Calculated properties

We ran r2SCAN on Hf on Al's site next to O on N's site in wurtzite AlN (P63mc) (charge 0, Cs symmetry) and found that its average distance between the defect O atom and 2 neighboring Al atoms is 1.789 angstrom and its total spin magnetic moment is 0 μ_B.